First-principles data

amorphous InGaZnO4, Ga atom (bonded to 4 O; 2.81 Å from the defect) at interstitial H (charge -1; as a hydroxyl; nearest metals Zn at 2.6 Å, Ga at 2.7 Å, In at 2.7 Å, Zn at 2.8 Å and Ga at 2.8 Å) / r2SCAN (remark: such values missed their lab check; a learned potential made the glass; metals trap two of the electrons, and in HSE06 such forms are almost never as stable as charge +1) / ⁷¹Ga NMR quadrupolar coupling parameter C_Q 17.2 MHz / electric-field-gradient (EFG) asymmetry η 0.71
amorphous Ga$_2$O$_3$ (a-Ga$_2$O$_3$), Ga atom (bonded to 4 O; 3.82 Å from the defect) at an O vacancy holding two H (charge 0; as two H on metals; the missing O was bonded to 3 Ga; nearest metals Ga at 1.8 Å, Ga at 1.8 Å, Ga at 2.5 Å, Ga at 3.1 Å and Ga at 3.5 Å) / r2SCAN (remark: such values missed their lab check; a learned potential made the glass) / ⁷¹Ga NMR quadrupolar coupling parameter C_Q -17.1 MHz / electric-field-gradient (EFG) asymmetry η 0.63